With mBEEF, we obtain for Mo at the Mn position (Mo_{Mn}) in tetragonal MnPt3Si4Y2 in P-4m2 (1 in 4) (remark: doubtful: it includes the strain energy of another functional's geometry) a substitution energy E_sub of -2.14 eV. With r2SCAN+D3(BJ)-ATM, we obtain for Br substituting for Se (next to 2 Cd and 2 Zn) in Cd3Zn5S5Se3 in Cm (1 in 6) a substitution energy E_sub of 1.36 eV. Calculations on Ca at the La position (Ca_{La}) (11-fold site) in monoclinic Cu2La5Ni5 in C2/m (1 in 15) with PET-MAD-S 1.6 (machine-learned potential) yield a substitution energy E_sub of 0.46 eV. Calculations on vanadium at the Ti position in tetragonal BNi2Rh4Ti2 in I4/mmm (1 in 8) with vdW-DF-C09 (remark: doubtful: it includes the strain energy of another functional's geometry) yield a substitution energy E_sub of 1.56 eV.